First-principles data

Calculations on a nitrogen dopant on an arsenic site (N_As) in AsGa₃Sb₂ (#156) (1 in 4) with GGA-PBE yield a substitution energy of 2.01 eV.
Calculations on ordered Hf₀.₈Zr₀.₂S₂ (#12) with MACE-MPA-0+D3(BJ) (machine-learned potential) yield a bulk modulus of 46 GPa.
With r²SCAN, we obtain for the (100) surface of GeSiO4 (Cmmm) (12.1 Å film) an IP of 8.44 eV.
Calculations on AsGa₂InPSb (#1) with PET-OMAD-S (machine-learned potential) yield a mean atomic volume of 25.3 Å^3/atom.
Calculations on NiPtV(010) (#44) (5.5 Å film) with GGA-PBE yield a vacuum work function of 4.49 eV.
With PBE0, we obtain for a phosphorus dopant on an oxygen site (P_O) (site 1 of 2) in HfO₈Si₂Zr (#82) (1 in 16) a calculated energy gap between occupied and unoccupied states of 2.504 eV, a total spin moment m_s of the cell of 1 μ_B and a largest on-site spin moment of 0.297 μ_B.
With SevenNet-l3i5+D3(BJ) (machine-learned potential), we obtain for the (110) surface of chalcopyrite MgSiAs2 (I-42d) (10.5 Å film) a surface energy γ of 0.86 J m-2.
Calculations on C₅NbTa₂W₃ (#1) with PET-OMAD-S (machine-learned potential) yield a mean atomic volume of 11.2 Å^3/atom.
Calculations on Zr2PtNi (P21/m) with GGA-PBE yield a shortest interatomic distance of 2.683 Å.
Calculations on CN₄Si₂(100) (#41) (13.8 Å film) with LDA (remark: doubtful: it includes the strain energy of another functional's geometry) yield a surface energy γ of 1.44 J m-2.
Calculations on GeBiSbTe4 (R3m) with LDA yield a formation energy of -0.13 eV per atom.
With GGA-PBE, we obtain for thortveitite-type In₂O₇Si₂(110) (5.2 Å film) a surface energy γ of 0.83 J m-2.
Calculations on ordered NiGe₀.₅Si₀.₅(110) (#25) (6.8 Å film) with GGA-PBE yield a vacuum work function of 4.55 eV.
With PET-OMAD-S (machine-learned potential), we obtain for C₃GePb₂SiSn (#1) a formation energy of 0.84 eV per atom.
Calculations on the (100) surface of MoPt (Pmma) (9.0 Å film) with WC (remark: doubtful: it includes the strain energy of another functional's geometry) yield a surface energy γ of 2.59 J m-2.
With HSE, we obtain for ordered Hg₀.₅Zn₀.₅Se(112̄0) (#160) (10.4 Å film) an IP of 6.02 eV.